Computed values

Crystal  Space group  Case  Functional  Cell volume per atom [A^3/atom]
Cd2Hg4STe5  P3m1, no. 156  -  DFT-r2SCAN  34
Cd4Zn2Se5Te  P3m1, no. 156  under 0.5 GPa  PET-OMat-S (machine-learned potential)  28